Simulation summary

We ran r2SCAN+rVV10 on a self-standing TiO2(100) film of 6 cationic layers derived from the bulk brookite structure (9.2 × 5.4 × 5.1 Å cell setting, -2% equibiaxial strain, adsorbate-free) (remark: this method missed its lab check) and found that its deviation of the cation interplanar spacing d_1,2 from its bulk value (planes indexed from the surface, averaged over the two film surfaces) is -3.0 %, its deviation of the cation interplanar spacing d_2,3 from its bulk value (planes indexed from the surface, averaged over the two film surfaces) is 0.0 % and its deviation of the cation interplanar spacing d_3,4 from its bulk value (planes indexed from the surface, averaged over the two film surfaces) is -0.6 %.

When a parallel bilayer of WS2 sliding from AbA BcB to AbA CaC stacking (under a vertical pressure of 4 GPa, sites lettered from the bottom, anions in capitals) is calculated with r2SCAN+rVV10 (remark: not checked against measurements), the C11 component of the monolayer's 2D stiffness tensor is 159.1 N/m and the C12 component of the monolayer's 2D stiffness tensor is 35.3 N/m.

When a silicon substitutional on sulfur in molybdenite (molybdenum(IV) sulfide) (P6_3/mmc) is calculated with HSE06 (remark: not converged with the cell's size), the (0/1−) acceptor level above the valence band is 0.43 eV and the (0/1−) acceptor level below the conduction band is 1.01 eV.

When an S atom (bonded to 2 C, and to Mo of the surface) of intact adsorbed thiophene on 0.5 ML O(3-fold hollow)/Mo(110)-(2×1) (areal coverage of 0.89 per square nanometer) is calculated with r2SCAN ΔSCF on r2SCAN+rVV10 geometries (remark: not checked against measurements), the core-level S 2p3/2 binding-energy shift (relative to S bonded to 2 C in gaseous thiophene, after adding the adsorbate-free surface's work function) is -0.75 eV, the initial-state part of the S 2p3/2 shift (relative to S bonded to 2 C in gaseous thiophene, after adding the adsorbate-free surface's work function) is 1.64 eV and the final-state (screening) part of the S 2p3/2 shift (relative to S bonded to 2 C in gaseous thiophene, after adding the adsorbate-free surface's work function) is -2.39 eV.

We ran r2SCAN+rVV10 on wurtzite-type GaN with magnesium substituted on 4.17% and niobium on 2.08% of the cation sites (stress-free, Ga45Mg2NbN48 SQS supercell, one configuration) (remark: not checked against measurements) and found that its static k value perpendicular to the c-axis at fixed strain is 9.82 and its c-axis static dielectric constant, strain-clamped is 11.03.

When the etch step *RuO3 + *O → RuO4(g) (the Ru is an adatom, and takes O from the terrace) on O-covered Ru(0001) (1.0 O atoms per nm² on the terrace) (1.01 nm² surface cell) is calculated with r2SCAN+rVV10 (remark: not checked against measurements; a higher saddle may lie on the way; the saddle may be that of another motion), the barrier height is 0.99 eV and the largest cumulative energy rise from any state to a later one on the reaction and desorption pathway is 6.23 eV.

When a threefold-coordinated Si atom with one dangling bond and three C neighbours, near the interface between Al2O3 and 4H-SiC(0001) (0.9 Å into the 4H-SiC from interface 1, the Si face, (0001), of 4H-SiC against Al2O3, total charge 0, reaction: Si• + H2 → Si-H + H) is calculated with r²SCAN (remark: one path at one site in one model; the end was held apart, and is no minimum; a doubtful saddle; no saddle lies above both ends; the H2 is bound to the site; the same calculation in HSE06 missed its lab check), the reverse barrier is 0.00 eV.

When an In atom (bonded to 6 O; 3.40 Å from the defect) at an O vacancy holding two H (charge 0; as two H on metals; the missing O was bonded to 4 In; nearest metals In at 2.3 Å, In at 2.6 Å, In at 2.6 Å, In at 2.8 Å and Zn at 3.0 Å) in amorphous In-Zn mixed oxide with a molar In-to-Zn ratio of 1:2 is calculated with r²SCAN (remark: such values missed their lab check, which had only other elements; a learned potential made the glass), the ¹¹⁵In nuclear quadrupole coupling constant (C_Q) is 287 MHz and the ηQ is 0.05.

We ran r2SCAN+rVV10 on an unsupported 4-cation-layer (011) slab cleaved from ferroelectric o-HfO2 (Pca21) (Ps along c, 1 × (OH⁻ on the + face, H⁺ on the − face) adsorbed per cell of area 37 Å²) (remark: the same calculation in HSE06 missed its lab check; sensitive to the arrangement of H; the k-mesh can miss a band edge) and found that its bulk-referenced ionization potential of the positively polarized surface is 7.36 eV and its depth of the bulk valence band maximum below the vacuum level of the negative polar face is 6.20 eV.

When interstitial Cu in amorphous Si4O5N2 (ground-state site in each structural model, averaged over models) is calculated with r2SCAN+rVV10 on r2SCAN geometries (remark: not checked against measurements; a learned potential made the glass; a charge between them is left out, as it didn't stay on the guest), the (1+/1−) transition level above the valence band is 2.55 eV.

We ran PBEsol on rescaled r2SCAN geometries on the Mn_Al + O_i defect complex in aluminium (Al) (Fm-3m) (108 atoms in the defect-free supercell) (remark: not checked against measurements; takes r2SCAN's k-mesh correction, which is too large for this functional; may not be converged with the k-mesh) and found that its binding energy Eb in the most energetically favorable arrangement identified (positive values indicate attraction) is 0.052 eV.

When Hf on Sn's site in α-SnO (P4/nmm) (with the pure elements as reservoirs) is calculated with rev-vdW-DF2 with HSE06 band edges (remark: an unsure finite-size correction; not checked against measurements), the ΔHf (EF = E_VBM + Eg/2) is -2.08 eV and the favoured charge state with the Fermi energy at the middle of the band gap is 1 e.

We ran HSE06 ΔSCF on r2SCAN+rVV10 geometries on an N atom (in C3H10N, which has no bond to the surface; bonded to 2 H and 2 C; donating 2 H bonds to O) of reacted HNEtMe (turned into C3H10N (with H from the slab, with no bond to the surface)) on amorphous SiO2 with 4.1 OH per nm² (coverage 0.69 per nm²) (remark: its lab check passed, but had no case like this; one small patch, and a learned potential made the glass; the surface is metastable, as it has a lower form; other products may be lower) and found that its EB(N 1s) (adsorbate-free surface E_vac = 0, calibrated to one experimental line) is 406.89 eV.

We ran rev-vdW-DF2//r2SCAN+rVV10 on the reaction Ge2H6(g) + H* → GeH3* + GeH4(g) (exchange with a surface group; the molecule's Ge atom gives one of its own H atoms to the leaving group, and takes the surface's) at a surface Si atom on H-covered Si(001)-2×1, strained by +3.0% in its plane (2.51 nm² surface cell) (remark: not checked against measurements) and found that its adsorption energy before reaction (negative if bound) is -0.38 eV, its overall reaction energy, from separated reactants to separated products is -0.17 eV, its reaction energy from separated reactants to adsorbed products, before desorption is -0.32 eV and its energy of desorption of the gaseous product is 0.15 eV.

We ran PBEsol on r2SCAN+rVV10 geometries on the short-circuited Ru(0001)/Pca2_1-Hf0.5Zr0.5O2(111)/Ru(0001) heterostructure (6 cation planes thick, ordered alloy, hcp Ru strained to fit the film, abrupt single-domain model, polarization counted from cubic fluorite, with W in place of all the outermost cations and 1 O added for each outermost cation at its top interface, polarized away from the top interface) (remark: not checked against measurements; the film became distorted at an interface) and found that its normal component of the electric field within the film (negative if directed against the polarisation) is 1.4 MV/cm.

We ran RPBE on r2SCAN+rVV10 geometries on a P4mm KNbO3(001) ferroelectric capacitor with RuO2-terminated SrRuO3(001) top and bottom electrodes in short circuit (17 cation layers, KO-terminated, cubic perovskite SrRuO3 strained to match the film, abrupt interfaces, single domain) (remark: not checked against measurements; sensitive to spin; a band edge may be pinned at the Fermi level) and found that its normal component of the electric field within the film (negative if directed against the polarisation) is -2.6 MV/cm.